At the r2SCAN on HSE06 geometries level, Mg on In's site next to Mg on In's site in bixbyite In2O3 (Ia-3) (charge -1, spin 1/2, on the In site with 6 O at a mean 2.18 Å and the In site with 6 O at a mean 2.19 Å, about C1 symmetry, nucleus: In with 6 O at 2.14 to 2.24 Å, 4.69 Å from the atom with the most spin) (remark: this charge is never the stable one) shows a quadrupole coupling eQVzz/h of ¹¹⁵In of -80.6 MHz and a net spin on the atom (in its Voronoi cell) of 0.002 electrons.
At the PBEsol on HSE06 geometries level, the Ca-In pair (Ca_Ga–In_Ga) in gallium(III) nitride (GaN) (charge +1, spin 1, about Cs symmetry, nucleus: In with 4 N at 2.08 to 2.12 Å, part of the defect, 4.83 Å from the atom with the most spin) shows a quadrupole coupling eQVzz/h of ¹¹⁵In of -71.1 MHz and a net spin on the atom (in its Voronoi cell) of 0.001 electrons.